Simulation summary

| Compound | Space group | Case | Functional | Remark | Result |
|---|---|---|---|---|---|
| orthorhombic CaCo2O4 | No. 62 | H in an interstitial position (H(i)) | r2SCAN with HSE06 band edges | - | (+/0) donor level above the valence band 2.09 eV; (+/0) donor level below the conduction band 1.47 eV |
| monoclinic zirconium dioxide | No. 14 | Si incorporated on the Zr sublattice complexed with Ga incorporated on the Zr sublattice (SiZr–GaZr) | hybrid DFT (HSE06) | some electrons of Ga_Zr–Si_Zr(-3) may be the host's own; the host may rearrange around Ga_Zr–Si_Zr(-3); shallow levels aren't counted | lowest stable net charge -3 e |
| Ca4(CN2)N2 | Pnma | (001) surface, ending in Ca over N | DFT (r2SCAN) | - | surface formation energy 0.77 J m-2 |
| tetragonal Ca2NiN2 | No. 139 | neutral Ni vacancy (VNi), Ni-rich | DFT (r2SCAN) | - | formation enthalpy 2.49 eV |
| hexagonal BaAgAs | No. 194 | native Ba interstitial (Ba(i)), in the growth that favours it most | r2SCAN+rVV10 with HSE06 band edges | - | defect formation enthalpy with the Fermi energy at midgap 4.46 eV |
| monoclinic SrCa4O5 | No. 12 | Li incorporated on the Sr sublattice (LiSr) | r2SCAN with HSE06 band edges | further charges may be stable | unpaired-spin count for q = 0 1; unpaired-spin count for q = -1 0.00 |
| hexagonal TiMn2 (10-11) | No. 194 | top layer Ti, then 2 Mn | DFT (r2SCAN) | - | work function φ 3.93 eV |
| monoclinic MgNi4O5(O2)2 (010) | No. 13 | top layer 2 O, then 2 O and Mg, from the bulk band edges | hybrid DFT (HSE06) | - | IP 7.09 eV |